DFT results

With HISS, we obtain for orthorhombic Au2CuIn [#59] a calculated bandgap energy of 0.00 eV.

With HSE06, we obtain for tetragonal HfNb3N2 [#99] (keeping the HfW3N2 lattice) a calculated bandgap energy of 0.00 eV.

With r²SCANh, we obtain for Cd2GeO4 [I-42d] a calculated bandgap energy of 2.43 eV. Experiment gives Cd2GeO4 (amorphous) an optical gap of 3.4 eV.

Calculations on tetragonal Ti2Pt2InSb [#122] (+2.4% (001) biaxial strain) with B1WC yield a calculated bandgap energy of 1.43 eV.